First-principles data

α-lead fluoride in Pnma, (001)-plane biaxial strain: +3.6%, cell clamped out of plane; PBEsol; directional harmonic mean hole mass ⟨1/m_h*⟩⁻¹: 2.104 m_0; strain-induced change in total energy: 10.81 meV/atom; mean biaxial stress (tension positive): 3.427 GPa
24R-zinc sulfide, under uniaxial strain of +2% in the [0001] direction; PBEsol; directional harmonic mean hole mass ⟨1/m_h*⟩⁻¹: 0.406 m_0; strain-induced change in total energy: 2.718 meV/atom; uniaxial stress σ (positive in tension): 2.436 GPa; vs observed: unstrained ZnS (phase not stated): hole mass = 0.58 m_e (300 K, zincblende and wurtzite not distinguished)